DFT results

Within WC, Ta_W in WMo2Cr (space group No. 99) (1/8 substitution) (remark: doubtful: it includes the strain energy of another functional's geometry) is found to have a substitution energy of -0.47 eV.
Within HSE06 hybrid DFT, Cl_O (site 9 of 9) in Ba2V3O9 (space group No. 4) (1/18 substitution) (remark: doubtful) is found to have a computed widest gap near the Fermi level of 2.776 eV.
V_Rb[0] (site 2 of 2) in Rb2KTlBr4 (space group No. 10) (pure-element reservoirs, 32-atom supercell) was studied in MACE-MPA-0 (machine-learned potential), where its formation energy equals 3.21 eV.
Hf3Zr3FeSn2 (space group No. 189) was studied in GGA-PBEsol, where its density of states within about 0.4 eV of the Fermi level equals 0.942 states/eV per atom and its energy of mixing from Zr6FeSn2 and Hf6FeSn2 in the P-62m structure equals 31.04 meV/atom.
Within r2SCAN meta-GGA, V_N[0] (site 2 of 3) in In2Al4N3P3 (space group No. 156) (48 atoms per supercell) (remark: doubtful: the moment doesn't fit the electron count, so bands are partly filled on this k-mesh) is found to have a net spin moment of the cell of 0.778 μB and a largest spin moment on one atom of 0.036 μB.
ordered RuGe0.5Si0.5 (space group No. 225) was studied in GGA-PBEsol, where its elastic constant C44 equals 71.15 GPa, its Poisson's ratio (Hill average) equals 0.325, its longitudinal speed of sound in a polycrystal equals 6.357 km/s, its transverse speed of sound in a polycrystal equals 3.237 km/s and its elastic Debye temperature equals 460.2 K.
NaAuPbSe2 (space group No. 13) was studied in WC (remark: doubtful: it includes the strain energy of another functional's geometry), where its formation energy equals -0.52 eV per atom.
A thin (100)-oriented layer of YZrAs (with a thickness of about 8 Å, orientation given in the ordered crystal's own axes) was studied in HSE06 hybrid DFT, where its computed band gap equals 0.00 eV.